r2SCAN+rVV10 gives La₃CuSnSe₇ (P6₃, hexagonal) a mean atomic volume of 26.2 A^3/atom.

DFT (r2SCAN) gives Hf₃SiN₂ (P6₃/mmc, hexagonal) a net magnetic moment μ of 0.00 Bohr magnetons per atom.